{"compound": "In2ScAlO6", "space_group": "Cm", "system": "-2% uniaxial strain along [100]", "method": "LDA", "calculated E_g^dir [eV]": 2.168}
{"compound": "monoclinic Ge6Sn2Se7Te", "space_group": "Pm, No. 6", "system": "(001) in-plane biaxial strain of +3%, no out-of-plane cell relaxation", "method": "PBE", "calculated E_g^dir [eV]": 0.928}
{"compound": "rhombohedral Mg2AsI", "space_group": "R3m, No. 160", "system": "uniaxial [11-20] strain of -3%", "method": "HSE06@PBE", "calculated E_g^dir [eV]": 1.367}
{"compound": "monoclinic Al2In3P3As2", "space_group": "Cm, No. 8", "system": "(001) in-plane biaxial strain of +1.5%, no out-of-plane cell relaxation", "method": "PBEsol", "calculated E_g^dir [eV]": 0.747}